Computed values

Formula & Symmetry & Case & Theory & Remark & Result \\
\hline
monoclinic HfO2 & P21/c, monoclinic & Ti_Hf-Sn_Hf associate, charge 0, atom: Ti with 7 O at 1.90 to 2.31 Å, part of the defect & r2SCAN & - & ground-state q_Bader(Ti) 2.32 e \\
a free-standing (010) film of 2 cation layers cut from polar orthorhombic (Pca21) ZrO2 & - & polar axis c, with 2 × (O replaced by 2 F) on each face per 27 Å² cell & r²SCAN+rVV10 & not checked against measurements; it may have no barrier to the lower form; only metastable & surface relaxation of the metal-layer spacing d_1,2 compared with the bulk crystal (first layer outermost, mean of both surfaces) 0.1 % \\
C on Si's site with added H near the interface of pseudomorphic Si0.75Ge0.25 on Si(001) & - & located in Si0.75Ge0.25, interface 1 at a distance of 3.4 Å & TASK & one site in one model; shallow levels aren't counted & charge state with minimum formation energy at the Si0.75Ge0.25 VBM 0.00 e; q (E_F at Si0.75Ge0.25 CBM) -1 e \\
*HCOOH → *COOH + *H on N(CH3)2*-precovered Mo(110), 4.5 N(CH3)2* nm⁻² & - & surface cell area 1.12 nm² & optB88-vdW//rev-vdW-DF2 & the same calculation in rev-vdW-DF2 missed its lab check on clean surfaces' barriers; the layer rearranges into a higher form than its reference, and a lower one may exist; any barrier to entering the layer is left out & saddle-point energy with respect to the gaseous reactant -0.72 eV \\
F⁻ attack on a Ti(OH)3-OTi(OH)3 cluster representing TiO2 with Ti–O bond rupture in aqueous medium & - & with 4 extra explicit water molecules and 1 M etchant, route where the new group first attaches to the metal & ωB97M-V/SMD//B3LYP-D4 & this method missed its lab check; includes the metal's uptake of water; the metal may hold too few waters; forms with a further bridge, which can be much lower, were left out & Gibbs free energy of association of the separated reactants into the reactant complex at 25 °C 5.8 kJ/mol; Gibbs free energy of the first transition state (Ti-F bond formation) relative to the separated reactants at 25 °C 6.7 kJ/mol; relative Gibbs energy ΔG of the intermediate (bond uncleaved, incoming non-water group bound to the metal, 25 °C, separated reactants as zero) -22.9 kJ/mol; free energy of the second transition state (Ti–O bond breaking) relative to the isolated reactants at 25 °C 14.4 kJ/mol; Gibbs free energy change from the separated reactants to the product complex at 25 °C 1.3 kJ/mol \\
bare 4H-SiC(11-20) & - & O atom (bonded to H and C) of intact adsorbed acetic acid, θ = 0.93 nm⁻² & PBEsol ΔSCF on r²SCAN+rVV10 geometries & not checked against measurements; at best metastable, as a reacted form is lower & O 1s core-level shift (CLS) from the O with H and C as bonded neighbors in an isolated AcOH molecule -2.22 eV \\
the aqueous equilibrium [La(H2O)9]³⁺ + Br⁻ ⇌ [LaBr(H2O)7]²⁺ + 2 H2O & - & - & r²SCAN-D4/SMD//B3LYP-D4 with no outer waters & the same calculation in ωB97M-V/SMD missed its lab check; the method's mean absolute error on like measurements is 10.1 log units & log10 of the complex formation constant at 25 °C 0.6 \\
bare (100)-oriented MgO surface & - & ordered monolayer of the sulfonic acid C4H10O3S (R-SO3H → RSO3* + H*, R = butyl, H* on a surface anion), 3.79 molecules per square nanometre, with 1 in the computational cell & rev-vdW-DF2 & this kind of calculation missed its lab check; such tilts were far too large & angle between the chain axis and the surface normal 46 degrees \\
α-quartz SiO2 & - & Zr_Si-S_O associate, total spin moment of 1 μB in the -1 charge state and 0 μB in the -2 charge state & HISS & it has rearranged away from the named sites & mass-weighted structural difference ΔQ = (Σ m_i ΔR_i²)^½ between charge states -1 and -2 10.44 amu^½ Å; largest single-atom relaxation between charge states -1 and -2 0.88 Å \\
Ge & Fd-3m, cubic & gold impurity on a germanium site at a pure-edge Lomer dislocation, Burgers vector 1/2⟨110⟩, line along ⟨110⟩, glide plane (001), core structure: 5/7 ring, one defect per 16.1 Å of line & HSE06 on r²SCAN geometries & not checked against measurements; an electronic state is unsure; the crystal between the cell's cores is strongly sheared & ground-state charge of the core-segregated defect, Fermi level 12% of the gap above the valence band edge -1 e; most stable charge state in the bulk with the Fermi level 12% of the way up the gap 1 e; +1/0 charge-state transition energy in the bulk crystal, away from the dislocation, referenced to the bulk valence band edge 0.11 eV; 0/-1 charge-state transition energy in the bulk crystal, away from the dislocation, referenced to the bulk valence band edge 0.22 eV; -1/-2 charge-state transition energy in the bulk crystal, away from the dislocation, referenced to the bulk valence band edge 0.61 eV; -2/-3 charge-state transition energy in the bulk crystal, away from the dislocation, referenced to the bulk valence band edge 0.77 eV \\
P on Si's site with added H near the interface of nitrided SiO2 on the polar faces of 4H-SiC & - & 3.3 Å into 4H-SiC from interface 1, Si face (0001) of 4H-SiC against nitrided SiO2 & HSE06 & one site in one model & total spin magnetization in charge state +1 1 μ_B; largest Hirshfeld-projected spin on any one atom, an P atom, charge state +1 0.35 μ_B \\
bare bixbyite-type Sc2O3(111) & - & reaction Sc* + TiF4(g) → [1 Ti in Sc's place, with 1 F adsorbed]* + ScF3(g) at a top Sc atom (originally bonded to 5 O), 1.67 nm² surface cell & HSE06-D3(BJ)//r²SCAN+rVV10 & not checked against measurements & energy change of the conversion reaction -0.11 eV \\
amorphous InGaZnO4 & - & Zn atom (bonded to 4 O; to 5 O without the defect; 3.42 Å from the defect) at an O vacancy holding two H (charge 0; as one H on metal and a hydroxyl; the missing O was bonded to 3 In; nearest metals In at 2.0 Å, In at 2.2 Å, In at 2.3 Å, Zn at 3.0 Å and In at 3.2 Å) & r2SCAN & not checked against measurements; a learned potential made the glass; includes a lasting rearrangement of the glass; with the core hole its sign may differ & Zn 1s XPS binding energy shift (initial-state approximation) referenced to the mean of all Zn sites in the defect-free film 0.07 eV; Zn 1s BE shift (initial state only, same atom, defective minus pristine) 0.35 eV \\
HfN & Fm-3m, cubic & unsupported Ø 1.05 nm nanowire with [110] axial orientation, made, Hf12N12 per period, 24 atoms in total & r2SCAN & magnetic here, unlike the bulk, perhaps spuriously & maximum magnetic moment per atomic site 0.46 μ_B; lowest site magnetic moment (largest moment taken as positive) -0.15 μ_B; net total of the atom-resolved magnetic moments (24-atom cell) 0.63 μ_B \\
gaseous GaMe2(SH) & - & name: dimethyl(sulfanyl)gallium & G0W0@ωB97X-D3(BJ)//ωB97X-D3(BJ) & not checked against measurements & binding energy of the occupied level numbered 2 from the HOMO, degenerate sets counted once 10.2 eV; binding energy of the occupied level numbered 3 from the HOMO, degenerate sets counted once 10.4 eV; binding energy of the occupied level numbered 4 from the HOMO, degenerate sets counted once 13.2 eV; binding energy of the occupied level numbered 5 from the HOMO, degenerate sets counted once 14.2 eV; binding energy of the occupied level numbered 6 from the HOMO, degenerate sets counted once 14.6 eV; binding energy of the occupied level numbered 7 from the HOMO, degenerate sets counted once 22.0 eV \\
the reaction W(C6H6)2* → W(C6H6)* + C6H6* on W(110) & - & - & harmonic transition-state theory on rev-vdW-DF2 & this method missed its lab check on barriers; the path may rise further; only an estimate, as no saddle converged & log10 k_fwd (s⁻¹) at 200 °C 2.4; log10 k_fwd (s⁻¹) at 300 °C 4.0; log10 k_fwd (s⁻¹) at 400 °C 5.1; log10 of the reactive sticking coefficient at 300 °C 0.0 \\
[Ru(CH2N5)2(H2O)4] in aqueous solution & - & octahedral, singlet, ligand bound by 2 ring N; ligand, in any protonation state: 5-aminotetrazolate & B3LYP-D4/C-PCM with no outer waters & - & length of the O–H bond to the most positive H atom 0.972 Å; ZPVE 552.1 kJ/mol; number of atoms directly bonded to the ruthenium atom 6 \\
aqueous conversion of [Ti(C6H5O3)(OH)(H2O)3]²⁺ (distorted octahedral, singlet, ligand bound by 1 carbonyl O and 1 phenolic O) to [TiO(C6H6O3)(H2O)4]²⁺ (octahedral, singlet, ligand bound by 1 phenolic O, protonated at carbonyl O) & - & balanced by liquid water; ligand, in any protonation state: maltolate & LC-ωPBE-D3(BJ)/SMD//B3LYP-D4 with no outer waters & not checked against measurements & standard-state Gibbs free energy change (25 °C) 6.7 kJ/mol \\
the aqueous equilibrium [Hf(OH)2(H2O)6]²⁺ + C10H16N2O8 ⇌ [Hf(C10H14N2O8)(H2O)2]²⁺ + 6 H2O & - & ligand, in any protonation state: ethylenediaminetetraacetate & r²SCAN-D4/SMD//B3LYP-D4 with 12 explicit outer waters & not checked against measurements, and ωB97M-V/SMD's mean absolute error on binding constants is 2.5 log units & log_10 K (25 °C) 14.4 \\
amorphous GeSe2 network & - & reaction Ge-Se + HCl → Ge-Cl + H-Se of one molecule with one Ge-Se bond, in the cleavage product of an individual 2.44 Å Ge–Se bond chosen for a low-lying transition state, target Ge bearing 2 Se, departing Se shared by 2 Ge, bridging angle 94° & r²SCAN+rVV10 & a learned potential made the glass; the attacked bond doesn't fully break & QTAIM charge of the attacked Ge center 0.88 e; partial charge (Bader) on the leaving Se -0.18 e; Bader charge on the Cl atom of the molecule -0.61 e; partial charge (Bader) on the transferred H -0.02 e \\
the third intermediate in the aqueous cleavage of the Ge-O bond of Ge(OGeH3)2(OH)-OGeH3 (a cluster model of GeO2) by HF & - & 3 further explicit waters, etchant at 1 mol/L, associative path; at this point: adduct & B3LYP-D4/C-PCM & - & Ge–O(leaving group) distance 1.988 Å; length of the new Ge-F bond 1.854 Å; ∠(new bond, bond to LG) 177 degrees \\
Pca2₁ Hf0.5Zr0.5O2 with 12.5% Ce on the cation sites & - & (111) film, 0% biaxial strain, one Hf14Zr14Ce4O64 SQS, lowest-barrier unconstrained switching path found, 32 f.u. & HSE06 on r²SCAN+rVV10 geometries & not checked against measurements & energy barrier for polarization reversal 37.3 meV per formula unit \\
atomic O adsorbed on Ru(0001) precovered with 1.9 Me-amd per nm² & - & 1.59 nm² cell, Me-amd: N,N'-dimethylacetamidinate & rev-vdW-DF2 & this method missed its lab check on clean surfaces & formation energy w.r.t. H2O(g) + H2(g) -0.63 eV \\
decomposition of CH2N* into CH2* and N* over Ni/Si-terminated NiSi(010) (lattice constants ordered b < a < c) & - & - & rev-vdW-DF2 & this method missed its lab check & forward activation barrier from the adsorbed reactant 1.33 eV \\
adsorbate-free Ta (110) facet & - & surface Ta atom (bonded to 10 Ta, and to N of the adsorbate; 0.1 Å above the adsorbate-free surface's top heavy atom) beside intact adsorbed pyridine, θ = 0.81 nm⁻² & r²SCAN+rVV10 & - & shortest Ta–Ta bond 2.83 Å; maximum Ta–Ta bond length 3.41 Å; tantalum–nitrogen bond distance to the adsorbate 2.03 Å \\
amorphous phase of In-Ga-Zn-O with 1:2:1 cation stoichiometry & - & O atom (of a hydroxyl; neighbours In at 2.17 Å (which has 6 O), In at 2.21 Å (6 O), In at 2.63 Å (5 O); H at 0.972 Å; 0.97 Å from the defect) at an O vacancy with two H 2.2 and 4.7 Å away (charge +2; as one H on metal and a hydroxyl; the missing O was bonded to 2 In, 1 Ga and 1 Zn; the metals nearest to the vacant site are Zn at 2.0 Å, Ga at 2.1 Å, In at 2.5 Å, In at 2.9 Å and Ga at 3.2 Å) & r2SCAN & not checked against measurements; a learned potential made the glass; without the cell's charged background, about 0.2 eV higher per unit of positive charge; with the core hole its sign may differ & O 1s XPS binding energy shift (initial-state approximation) referenced to the mean of all O sites in the defect-free film 0.83 eV; O 1s BE shift (initial state only, same atom, defective minus pristine) 1.16 eV \\
amorphous In-Zn-O with In:Zn = 1:3 & - & O atom (bonded to 1 In and 2 Zn; 2.97 Å from the defect) at interstitial H (charge -1; as H on metal; nearest metals Zn at 1.6 Å, Zn at 1.7 Å, Zn at 2.8 Å, Zn at 3.1 Å and Zn at 3.2 Å) & LAK on r²SCAN geometries & such values missed their lab check; a learned potential made the glass; usually not the lowest form at this charge; includes a lasting rearrangement of the glass & ¹⁷O QCC (C_Q) 3.88 MHz \\
gaseous Si(SiMe3)Cl3 & - & name: trichloro(trimethylsilyl)silane & binary-encounter-Bethe (BEB) theory on G0W0 levels//ωB97X-D3(BJ) & this method missed its lab check & peak value of the total electron ionisation cross-section Q_ion 26.1 Å² \\
O in-diffusion at Si-terminated ZrSi2(021) & - & axes c < a < b, 1.6 O atoms/nm², from its most stable site up to 2.58 Å deep to that 2.58 to 5.16 Å deep & RPBE on rescaled rev-vdW-DF2 geometries & not checked against measurements; not the effective barrier, as the route passes a lower minimum that would trap the atom & E_TS − E_IS without zero-point energy 1.08 eV \\
reaction Ni(tmeda)(C2H5)Cl* + H* → Ni(tmeda)Cl* + C2H6* on Al-terminated NiAl(100) & - & tmeda: tetramethylethylenediamine & harmonic transition-state theory on optB88-vdW//rev-vdW-DF2 & the same calculation in rev-vdW-DF2 missed its lab check on barriers; an earlier saddle may be higher & log10 of the site-normalized backward rate constant in s⁻¹ at unit coverages, 300 °C -4.1 \\
amorphous phase of In-Ga-Zn-O with 2:1:2 cation stoichiometry & - & Zn atom (bonded to 4 O at 1.91 to 2.00 Å) (the higher in coupling of 2 such), melt-quench model no. 5, without defects & LAK on r²SCAN geometries & such values missed their lab check; a learned potential made the glass & C_Q(⁶⁷Zn) -18.4 MHz \\
SiH2I2 adsorbate on a fluorinated anatase TiO2(101) slab with 5.2 nm⁻² terminal F and 5.2 nm⁻² bridging F & - & molecularly adsorbed at 0.86 per nm² & r²SCAN+rVV10 & at best metastable, as a reacted form is lower in r2SCAN+rVV10 & shortest nonbonded I···Ti distance between adsorbate I and surface Ti 4.45 Å; largest change in iodine-silicon bond length on adsorption 0.005 Å; largest change in silicon-hydrogen bond length on adsorption 0.001 Å \\